Formula  Symmetry  System  Method  Remark  Number of unpaired spins in charge state +1  Number of unpaired spins in charge state 0  Number of unpaired spins in charge state -1  Number of unpaired spins in charge state -2  Number of unpaired spins in charge state -3
La₂Ta₃O₈S₂  Pnnm  tantalum-site vacancy (VTa), 4e site (0, 0, 0.29)  r2SCAN with HSE06 band edges  Its formation energy is below zero at every Fermi level, so either the crystal takes up this defect in bulk, or a competing phase that would limit it isn't listed  0.00  1  0.00  1  0.00